Calculated properties

reaction Ir(hfac)(CO)2* → Ir(CO)2* + hfac* on Ir(111) precovered with 4.3 C2H5 per nm², 1.61 nm² cell, hfac: hexafluoroacetylacetonate / harmonic transition-state theory on rev-vdW-DF2 (remark: this method missed its lab check on clean surfaces' barriers; the barrier may be too high, as the path starts above the reactants' lowest state; any barrier to entering the layer is left out; may be too fast, as any rise to the separated fragments isn't counted) / log10 of the reactive sticking coefficient at 300 °C, neglecting site blocking by the layer -10.0
ordered Ga<sub>0.875</sub>Al<sub>0.125</sub>As [No. 216], point defect Ta<sub>Al</sub>, alloy with an ordered atomic arrangement / DD-RSH-CAM (remark: a charge may not be stable) / max. stable charge state q 2 e
second saddle point for aqueous scission of the Si-N bond in Si(NH<sub>2</sub>)(OH)<sub>2</sub>-NHSiH<sub>3</sub> by OH⁻ in the presence of N(CH<sub>3</sub>)<sub>4</sub>⁺ (silicon nitride cluster model), 3 further explicit waters, etchant at 1 mol/L, its parts already together, associative path; at this point: 2 H transfers / ωB97M-V/SMD//B3LYP-D4 / Wiberg bond order (WBO) of the silicon–nitrogen bond to the leaving group 0.74 / IAO partial charge of the central Si 1.78 e / leaving-nitrogen IAO charge -1.18 e
interstitial O near the interface of Al2O3 on cation-terminated In0.5Ga0.5As(001), 0.7 Å into the In0.5Ga0.5As from interface 2, the lower cation-terminated (001) face of In0.5Ga0.5As against Al2O3, bonded to 1 Al + 1 Ga + 1 In at charge 0, bonded to 1 Al + 1 Ga at charge -2 / HISS (remark: one site in one model; the defect moves or rebonds away from this site; not converged with the cell's size; the same calculation in HSE06 missed its lab check) / effective correlation energy U (negative for negative-U behavior), charge state -1 -1.23 eV
substrate-free ZrO<sub>2</sub> film with a thickness of 6 cation layers, cut parallel to the (100) plane of the polar Pca21 crystal, 26 Å² surface cell with 1 × (3 O removed, 2 N substituted in) on each side, polar along [001] / one-shot HSE06 on r²SCAN+rVV10 orbitals and geometries (remark: not checked against measurements; the bare film is only metastable) / E<sub>sub</sub> per 2 N replacing 3 O (bare film reference, NH<sub>3</sub> source, H<sub>2</sub>O by-product, negative if favorable) 4.878 eV / ionisation energy change ΔIE from the bare film (bulk band-edge reference, two-face average) 0.22 eV
bare AlN(10-10), surface Al atom (bonded to 3 N, and to C of the adsorbate; 0.2 Å above the adsorbate-free surface's top heavy atom) beside reacted GaEt3 (split into C4H10Ga (on Al and N) and C2H5 (on Al)), coverage 1.08 per nm² / HSE06 ΔSCF on r²SCAN+rVV10 geometries (remark: its lab check passed, but had no case like this; its calibration, in a metal, may not carry over; other products may be lower) / Al 2p3/2 binding energy (referenced to the vacuum level of the adsorbate-free surface, calibrated to one measured line) 76.78 eV
Si<sub>4</sub>O<sub>5</sub>N<sub>2</sub> glass, one H2O molecule, at one cell's bottleneck, in a ring of 7 Si, 3 N and 4 O atoms, centred 2.07 Å from the nearest atom of the undisturbed glass, closest contact H to O 1.73 Å / transition-state theory on r²SCAN+rVV10 (remark: not checked against measurements; a learned potential made the glass; for the intact gas, which may also react with the glass; a lower path may be missing; uncertain by an order of magnitude or more; a real film may be far more permeable) / log10(P in mol/m/s/Pa) for the given cell, dilute-gas regime, 200 °C -26.9 / log10(P in mol/m/s/Pa) for the given cell, dilute-gas regime, 400 °C -23.7 / log10(P in mol/m/s/Pa) for the given cell, dilute-gas regime, 900 °C -20.2
cubic La<sub>2</sub>O<sub>3</sub>, point defect Ti<sub>i</sub> / r2SCAN (remark: the spin is unsure; a lower state may be missing) / unpaired electron count at charge +4 0.0 / unpaired electron count at charge +3 1 / unpaired electron count at charge +2 2 / unpaired electron count at charge +1 3 / unpaired electron count at charge 0 2 / Ti site-projected magnetic moment inside the PAW augmentation sphere, defect charge +3 0.71 μ_B
amorphous InGaZnO_x (In/Ga/Zn molar ratio 5/1/6), O atom (bonded to 2 In and 2 Zn; 3.71 Å from the defect) at an O vacancy (charge 0; the missing O was bonded to 2 In and 1 Ga; nearest metals In at 1.6 Å, Ga at 1.7 Å, In at 2.4 Å, Zn at 3.3 Å and In at 3.6 Å) / r2SCAN (remark: such values missed their lab check; a learned potential made the glass; it may ionize in a larger cell) / ¹⁷O C_Q 4.53 MHz / quadrupole asymmetry parameter η 0.34
monoclinic HfO<sub>2</sub>, Sc<sub>Hf</sub>–W<sub>Hf</sub> complex, charge +2, spin 1/2, about C1 symmetry, nucleus: O with 1 W at 1.98 Å, 1 Hf at 2.10 Å and 1 Sc at 2.10 Å, 2.75 Å from the atom with the most spin / r²SCAN on HSE06 geometries (remark: in a test radical the isotropic part was over 25% off the all-electron value) / ¹⁷O Fermi contact term -8.65 MHz / ¹⁷O dipolar hyperfine coupling T (A∥ = a<sub>iso</sub> + 2T) -6.43 MHz
Si-site S complexed with H in the vicinity of the Si(001)–Si<sub>4</sub>O<sub>5</sub>N<sub>2</sub> interface, at a depth of 2.9 Å in the Si from interface 1 / r2SCAN (remark: one site in one model; not checked against measurements) / E<sub>bind</sub> of H (isolated-atom reference, positive = stable against loss of the atom), same charge +1 with and without the atom 2.94 eV / E<sub>bind</sub> of H (isolated-atom reference, positive = stable against loss of the atom), same charge 0 with and without the atom 2.83 eV / binding energy relative to an isolated H atom with the Fermi level at the Si valence band maximum (positive = bound) 2.94 eV / E<sub>bind</sub> (isolated H atom reference, E<sub>F</sub> = E<sub>V</sub> + E<sub>g</sub>/2 of Si, > 0 if bound) 2.94 eV / E<sub>bind</sub> (isolated H atom reference, E<sub>F</sub> = E<sub>CBM</sub>(Si), > 0 if bound) 2.83 eV
interstitial H near the interface of pseudomorphic Ge on Si(001), 5.8 Å inside the Ge at interface 1, bonds to 2 Ge in the +1 charge state and to 1 Ge in the -1 charge state, Fermi level at Ge VBM, against molecular H<sub>2</sub> / HSE06 (remark: one site in one model; a charge may be bound only by the small cell; not checked against measurements) / E^f (q = 0) 2.03 eV